Formula, Space group, System, Theory, Remark, Result
PbMgO2, P4/nmm, -, MACE-MPA-0 (machine-learned potential), doubtful: it relaxed to a cell whose proportions differ from the given one's by over 8%, formation energy -1.7 eV per atom
In4Al2N5Sb, Cm, -, r²SCAN, -, mean distance from the N site to its 4 nearest neighbours 2.128 Å
monoclinic GaAlO3, Cm, -, PBE, -, shortest distance from Al to its first shell of neighbours 1.790 Å; longest distance from Al to its first shell of neighbours 2.060 Å
orthorhombic Ta2NbVO10, Pmm2, -, r²SCAN, -, calculated smallest direct gap 1.926 eV
tetragonal MnCo4Ni3, P-4m2, uniaxial strain ε = -1% along [001], PBE, -, net magnetic moment 1.5 μB per atom
Sn3ZrSe8, P-3m1, -, MACE-MPA-0+D3(BJ) (machine-learned potential), -, bulk modulus 26 GPa
MnCo2Pd, Pmm2, on the lattice of MnCo2Ni, PBE, -, net magnetic moment 1.2 μB per atom
monoclinic TaNbO5, Pm, -, PBEsol, -, calculated band gap 1.7 eV
Ti2NbCN2, P3m1, -, PBEsol, -, formation energy -1.5 eV per atom
orthorhombic ordered CoGe0.5Si0.5, Pmn21, -, SevenNet-l3i5 (machine-learned potential), -, formation energy -0.4 eV per atom
monoclinic MgMnW2O8, C2/m, -, r²SCAN, -, largest spin moment on one atom 4.530 μB
Mo2SeTe3, P3m1, +0.5% biaxial strain in the (0001) plane, HSE06, -, calculated smallest direct gap 1.198 eV